Simulation summary

Compound, Space group, System, Functional, Result
trigonal copper(I) gallium oxide, #156, -, SevenNet-0 (machine-learned potential), G_VRH 18.14 GPa; Young's modulus (Voigt–Reuss–Hill average) 51.62 GPa; C11 146.3 GPa; C12 106.8 GPa; C13 87.03 GPa; C33 150.3 GPa
trigonal SnGe₂SeTe₂, #156, -1.5% biaxial strain in the (0001) plane, DFT (LDA), computed smallest direct gap 0.343 eV